Relaxed structures from a DFT study of the reaction PH3(g) → PH2* + H* (dissociative adsorption; PH2 goes to the Ga atom and H to the As atom) at two bonded surface atoms (bare Ga and bare As) on clean GaAs(111)A-2×2

They can include metastable forms and reference structures, such as a clean host or a free molecule. Learned potentials proposed many of the starting structures, and made any amorphous part.

A slab (As48Ga45H12P), relaxed in r2SCAN+rVV10 with the first 33 atoms held:
106
Lattice="13.834 0 0 6.917 11.9806 0 0 0 30" pbc="T T F"
H 6.917 0 6
H 3.458 1.997 6
H 10.375 1.997 6
H 13.834 3.994 6
H 3.459 5.99 6
H 10.376 5.99 6
H 6.917 7.987 6
H 10.376 9.984 6
H 17.293 9.984 6
As 0 0 7.53
As 6.917 0 7.53
As 3.458 1.997 7.53
As 10.375 1.997 7.53
As 6.917 3.994 7.53
As 13.834 3.994 7.53
As 3.459 5.99 7.53
As 10.376 5.99 7.53
As 6.917 7.987 7.53
As 13.834 7.987 7.53
As 10.376 9.984 7.53
As 17.293 9.984 7.53
Ga 2.306 0 8.345
Ga 9.223 0 8.345
Ga 5.764 1.997 8.345
Ga 12.681 1.997 8.345
Ga 2.306 3.994 8.345
Ga 9.223 3.994 8.345
Ga 5.764 5.99 8.345
Ga 12.681 5.99 8.345
Ga 9.223 7.987 8.345
Ga 16.14 7.987 8.345
Ga 5.764 9.984 8.345
Ga 12.681 9.984 8.345
As 2.361 0.001 10.794
As 9.221 0.001 10.766
As 5.737 1.95 10.796
As 12.652 2.044 10.792
As 2.306 3.993 10.767
As 9.276 3.993 10.795
As 12.654 5.944 10.795
As 5.737 6.035 10.795
As 9.223 7.988 10.766
As 16.195 7.986 10.792
As 5.737 9.937 10.795
As 12.655 10.032 10.794
Ga 11.546 0.001 11.563
Ga 8.059 2.013 11.569
Ga 14.975 1.98 11.56
Ga 4.63 3.992 11.569
Ga 8.061 5.974 11.562
Ga 14.979 6.006 11.563
Ga 11.548 7.988 11.562
Ga 8.061 10.002 11.563
Ga 14.979 9.964 11.56
Ga 4.612 0 11.726
Ga 11.528 3.993 11.72
Ga 4.612 7.985 11.72
As 11.511 0.001 14.017
As 1.162 2.01 14.009
As 8.073 1.98 14.023
As 4.596 3.987 14.023
As 8.077 6.002 14.014
As 14.996 5.976 14.017
As 11.515 7.989 14.016
As 8.078 9.973 14.016
As 14.993 9.998 14.009
As 4.611 0 14.144
As 11.528 3.993 14.139
As 4.612 7.986 14.138
Ga 13.833 0.004 14.79
Ga 6.917 3.993 14.799
Ga 13.838 7.989 14.789
Ga 3.442 2.011 14.933
Ga 10.359 1.976 14.924
Ga 13.86 3.99 14.918
Ga 3.449 5.965 14.924
Ga 10.364 6.013 14.917
Ga 6.944 7.988 14.918
Ga 10.364 9.963 14.926
Ga 17.277 10.004 14.917
Ga 13.856 11.973 14.932
As 13.833 0.009 17.29
As 6.928 4.018 17.286
As 13.838 7.993 17.29
Ga 2.483 0.008 17.433
As 10.23 1.76 17.418
Ga 12.595 2.159 17.435
As 3.304 2.251 17.396
Ga 9.407 4.012 17.438
As 14.131 4.001 17.407
As 3.322 5.748 17.418
Ga 12.599 5.842 17.428
Ga 5.686 6.162 17.438
As 10.239 6.257 17.405
As 7.216 8.005 17.407
Ga 16.321 7.994 17.435
As 10.232 9.739 17.418
Ga 19.51 9.839 17.428
Ga 12.598 10.143 17.432
As 17.148 10.243 17.405
As 14.133 11.975 17.395
Ga 5.688 1.865 17.639
P 5.809 2.034 20.162
H 7.073 2.058 20.791
H 5.213 3.124 20.833
H 5.227 0.988 20.912

A slab (As48Ga45H12P), relaxed in r2SCAN+rVV10 with the first 33 atoms held:
106
Lattice="13.834 0 0 6.917 11.9806 0 0 0 30" pbc="T T F"
H 6.917 0 6
H 3.458 1.997 6
H 10.375 1.997 6
H 13.834 3.994 6
H 3.459 5.99 6
H 10.376 5.99 6
H 6.917 7.987 6
H 10.376 9.984 6
H 17.293 9.984 6
As 0 0 7.53
As 6.917 0 7.53
As 3.458 1.997 7.53
As 10.375 1.997 7.53
As 6.917 3.994 7.53
As 13.834 3.994 7.53
As 3.459 5.99 7.53
As 10.376 5.99 7.53
As 6.917 7.987 7.53
As 13.834 7.987 7.53
As 10.376 9.984 7.53
As 17.293 9.984 7.53
Ga 2.306 0 8.345
Ga 9.223 0 8.345
Ga 5.764 1.997 8.345
Ga 12.681 1.997 8.345
Ga 2.306 3.994 8.345
Ga 9.223 3.994 8.345
Ga 5.764 5.99 8.345
Ga 12.681 5.99 8.345
Ga 9.223 7.987 8.345
Ga 16.14 7.987 8.345
Ga 5.764 9.984 8.345
Ga 12.681 9.984 8.345
As 2.36 0 10.795
As 9.223 0.001 10.767
As 5.737 1.951 10.795
As 12.655 2.043 10.794
As 2.305 3.994 10.767
As 9.277 3.994 10.794
As 12.654 5.944 10.794
As 5.737 6.037 10.794
As 9.223 7.988 10.766
As 16.194 7.988 10.795
As 5.737 9.937 10.795
As 12.656 10.032 10.793
Ga 11.548 0 11.564
Ga 1.144 1.98 11.565
Ga 8.06 2.014 11.564
Ga 4.63 3.994 11.563
Ga 8.06 5.974 11.563
Ga 14.977 6.007 11.564
Ga 11.549 7.989 11.561
Ga 8.06 10.001 11.564
Ga 14.978 9.968 11.564
Ga 4.612 0 11.721
Ga 11.53 3.992 11.72
Ga 4.612 7.987 11.722
As 11.514 0 14.017
As 1.16 2.01 14.018
As 8.077 1.984 14.018
As 4.596 3.994 14.016
As 8.079 6.002 14.015
As 14.993 5.977 14.018
As 11.515 7.989 14.011
As 8.077 9.97 14.018
As 14.995 9.997 14.017
As 4.612 -0.001 14.138
As 11.53 3.991 14.136
As 4.613 7.986 14.139
Ga 0 0 14.798
Ga 6.916 3.994 14.797
Ga 13.834 7.988 14.796
Ga 6.942 0 14.925
Ga 3.447 2.017 14.923
Ga 10.363 1.974 14.927
Ga 13.858 3.993 14.927
Ga 3.445 5.969 14.924
Ga 10.37 6.012 14.913
Ga 6.944 7.984 14.925
Ga 10.363 9.962 14.924
Ga 17.283 10.004 14.924
As 13.831 0.005 17.297
As 6.909 3.998 17.293
As 13.832 7.992 17.295
Ga 2.482 0.001 17.439
As 7.208 0.002 17.413
As 10.224 1.748 17.414
Ga 5.674 1.843 17.439
Ga 12.587 2.155 17.443
As 3.312 2.25 17.41
Ga 9.393 4 17.443
As 14.124 3.996 17.416
As 17.14 5.741 17.411
Ga 12.594 5.841 17.441
Ga 5.669 6.147 17.439
As 10.234 6.25 17.39
As 7.208 7.986 17.416
Ga 16.316 7.99 17.439
As 10.226 9.733 17.412
Ga 5.678 9.832 17.441
Ga 12.589 10.14 17.44
As 17.149 10.238 17.41
H 9.694 3.947 20.115
H 8.395 5.554 20.073
P 9.446 5.103 20.912
H 8.562 4.396 21.774
